Calculated properties

1. aqueous equilibrium [Sb(OH)3] + Br⁻ + H⁺ ⇌ [SbBr(OH)2(H2O)]: ωB97M-V/SMD//B3LYP-D4 with 12 explicit outer waters plus a DLPNO-CCSD(T) correction found without them (remark: not checked against measurements, and ωB97M-V/SMD's mean absolute error on binding constants is 2.5 log units) log10(K$_{eq}$) at T = 25 °C 0.3
2. the aqueous equilibrium [NbO(H3SiO4)(OH)2(H2O)2] + H4SiO4 ⇌ [NbO(H3SiO4)2(OH)(H2O)2] + H2O, ligand, in any protonation state: silicate: r2SCAN-D4/SMD//B3LYP-D4 with no outer waters (remark: not checked against measurements, and ωB97M-V/SMD's mean absolute error on binding constants is 9.3 log units) log10(K$_{eq}$) at T = 25 °C 1.7
3. the aqueous equilibrium [Sn(H2PO4)(OH)3(H2O)2] + H3PO4 ⇌ [Sn(H2PO4)2(OH)2(H2O)2] + H2O, ligand, in any protonation state: phosphate: ωB97M-V/SMD//B3LYP-D4 with 12 explicit outer waters (remark: not checked against measurements, and ωB97M-V/SMD's mean absolute error on binding constants is 2.5 log units) log10(K$_{eq}$) at T = 25 °C 1.7, Δ$_{r}$G° at 25 °C -9.9 kJ mol⁻¹
4. aqueous-phase conversion of [WO$_{2}$(C$_{2}$O$_{4}$)(OH)(H$_{2}$O)]⁻ to [WO$_{2}$(C$_{2}$HO$_{4}$)(C$_{2}$O$_{4}$)(H$_{2}$O)]⁻ by C$_{2}$H$_{2}$O$_{4}$ with release of H$_{2}$O, ligand, in any protonation state: oxalate: DLPNO-CCSD(T)/CBS//B3LYP-D4 plus ωB97M-V/SMD solvation with no outer waters (remark: not checked against measurements, and ωB97M-V/SMD's mean absolute error on binding constants is 9.3 log units) log10(K$_{eq}$) at T = 25 °C -1.5
5. complexation of aqueous [RuO(OH)$_{4}$] by C$_{2}$H$_{4}$O$_{2}$ to form [RuO$_{2}$(C$_{2}$H$_{3}$O$_{2}$)(OH)(H$_{2}$O)] with loss of H$_{2}$O, ligand, in any protonation state: acetate: r2SCAN-D4/SMD//B3LYP-D4 with no outer waters (remark: not checked against measurements, and ωB97M-V/SMD's mean absolute error on binding constants is 9.3 log units) log10(K$_{eq}$) at T = 25 °C -3.0
6. the aqueous equilibrium [TeO(OH)2(H2O)] + H4SiO4 ⇌ [Te(H3SiO4)(OH)3] + H2O, ligand, in any protonation state: silicate: ωB97M-V/C-PCM//B3LYP-D4 with no outer waters (remark: not checked against measurements, and ωB97M-V/SMD's mean absolute error on binding constants is 9.3 log units) log10(K$_{eq}$) at T = 25 °C 2.0
7. aqueous-phase conversion of [Ta(C$_{2}$H$_{3}$O$_{2}$)(OH)$_{5}$]⁻ to [TaO(C$_{2}$H$_{3}$O$_{2}$)$_{2}$(OH)$_{2}$(H$_{2}$O)]⁻ by C$_{2}$H$_{4}$O$_{2}$ with release of H$_{2}$O, ligand, in any protonation state: acetate: ωB97M-V/SMD//B3LYP-D4 with 12 explicit outer waters plus a DLPNO-CCSD(T) correction found without them (remark: not checked against measurements, and ωB97M-V/SMD's mean absolute error on binding constants is 2.5 log units) log10(K$_{eq}$) at T = 25 °C 4.9
8. binding of H$_{2}$O$_{2}$ to [Te(HO$_{2}$)(OH)$_{3}$] in water to give [Te(HO$_{2}$)$_{2}$(OH)$_{2}$(H$_{2}$O)], ligand, in any protonation state: peroxide: LC-ωPBE-D3(BJ)/SMD//B3LYP-D4 with no outer waters (remark: not checked against measurements, and ωB97M-V/SMD's mean absolute error on binding constants is 9.3 log units) log10(K$_{eq}$) at T = 25 °C -2.9